Formula; Symmetry; Case; Theory; Remark; Result
triclinic Cr2Ni8O11; P-1, no. 2; (101) surface plane; r²SCAN+U; -; surface energy γ 1.78 J/m²
orthorhombic K2Na4O6; Pbca, no. 61; -; r²SCAN+rVV10; -; net magnetic moment μ 0.00 Bohr magnetons per atom
monoclinic Th2Y8Ca2C15; P2/m, no. 10; -; DFT (PBEsol); -; volume 16.0 Å^3/atom
Y3Au3Sb4; I-43d; -; r2SCAN meta-GGA; -; "modulus of rigidity 43 GPa; Young's modulus 110 GPa"
MnCo6Al5; P-3m1; -; r2SCAN meta-GGA; the magnetic order is undecided; net magnetic moment μ 0.00 Bohr magnetons per atom
Ba2AgInTe3; Cmce; (010) surface; r²SCAN+rVV10; -; surface energy γ 0.33 J/m²
Ti2Mo3Al; P-3m1; -; r2SCAN meta-GGA; -; theoretical electronic band gap 0.00 eV
tetragonal Be2CaN2; I4/mcm, no. 140; -; r2SCAN meta-GGA; -; "calculated density 2.69 g/cc; E_hull (compound itself excluded from the hull) 21 meV per atom; atomisation energy per atom 5.10 eV atom⁻¹"